First-principles data

Q: What does r2SCAN-D4//ωB97X-D3(BJ) give for the gas-phase dissociative ionization e⁻ + PCl2(OiPr) → PCl(OiPr) + Cl⁺ + 2 e⁻ (remark: not checked against measurements)?
A: The thermochemical threshold E_th(0 K) is 16.57 eV.

Task: estimate the RPBE//rev-vdW-DF2 result for NbCl3 adsorbed on Si-terminated NbSi2(10-12) (remark: the same calculation in rev-vdW-DF2 missed its lab check; the surface itself rearranges).
Answer: adsorbate binding energy (negative = attractive) -2.91 eV and formation energy, ΔE_form, using solid Nb, HCl gas and H2 gas as references -3.54 eV

Q: What does hybrid DFT (HSE06) give for the C-Sn pair (C_O–Sn_Si) in α-quartz SiO2 (P3221, No. 154) (charge -1, spin 1/2, about C1 symmetry, nucleus: Si with 3 O at 1.62 to 1.65 Å and 1 C at 1.78 Å, 1.78 Å from the atom with the most spin) (remark: the isotropic part lacks core polarization)?
A: The smallest-magnitude principal value of the ²⁹Si hyperfine tensor is 35.9 MHz, the ²⁹Si principal hyperfine coupling constant (intermediate in magnitude) is 43.2 MHz and the ²⁹Si HF tensor principal value A_ii (largest in magnitude) is 44.9 MHz.

Q: What does rev-vdW-DF2//r2SCAN+rVV10 give for AlMe3 adsorbed on fluorinated α-Al2O3(0001), with 5.1 terminal F and 5.1 bridging F per nm² (molecularly adsorbed at 0.73 per nm²) (remark: not checked against measurements; partly dissociated, with a bond stretched by over 18%; counts from the monomer, though the vapour can be largely dimers; at best metastable, as a reacted form is lower in r2SCAN+rVV10)?
A: The electronic adsorption energy ΔE_ads, exothermic negative is -1.48 eV.

Q: What does r2SCAN+rVV10 give for a short-circuited SrVO3/PbTiO3/SrVO3 (001) capacitor with a tetragonal P4mm film and SrO-terminated electrodes (17 cation planes thick, ending in TiO2, cubic perovskite SrVO3 strained to fit the film, abrupt single-domain model, at the interface that the polarization points away from) (remark: not checked against measurements)?
A: The area-normalised count of contacts from film titanium to electrode strontium is 26.6 per nm², the shortest contact distance between film Ti and electrode Sr atoms is 3.39 Å and the mean separation of film Ti and electrode Sr atoms in contact across the interface is 3.39 Å.

Task: estimate the LAK on r2SCAN geometries result for monoclinic β-Ga2O3 (C2/m) with 2.78% of the O atoms replaced by Cl (1.6×10²¹ cm⁻³) (periodically repeated neutral dopants, site with 3 Ga neighbors (1 tetrahedrally coordinated), r2SCAN lattice constants of the pristine host, site symmetry m, no SOC) (remark: not checked against measurements).
Answer: free electrons per dopant 1

Q: What does r2SCAN with a full core hole give for an O atom (neighbours Ga at 1.95 Å (which has 4 O), Zn at 2.11 Å (4 O), Zn at 2.17 Å (5 O), In at 2.20 Å (5 O); 2.24 Å from the defect) at an O vacancy (charge +2; the missing O was bonded to 1 In, 1 Ga and 2 Zn; nearest metals Zn at 1.9 Å, Ga at 2.4 Å, Zn at 2.5 Å, In at 2.6 Å and Ga at 3.4 Å) in amorphous InGaZnO4 (1 eV broadening, energy scale calibrated to ZnO's measured peak) (remark: such values missed their lab check; a learned potential made the glass; includes a lasting rearrangement of the glass)?
A: The O K-edge absorption onset at a cross section of 0.25 Mb is 532.29 eV, the O K-edge absorption centroid position in the 528–548 eV window is 538.11 eV, the photon energy of the 1st of 2 absorption maxima at the oxygen K edge is 533.9 eV and the O K-edge photoabsorption peak location (no. 2 of 2) is 540.5 eV.

Q: What does optB88-vdW//rev-vdW-DF2 give for the reaction CNH* → CN* + H* on Ni/Si-terminated NiSi(111) (remark: the same calculation in rev-vdW-DF2 missed its lab check)?
A: The activation energy from the adsorbed reactant is 1.16 eV.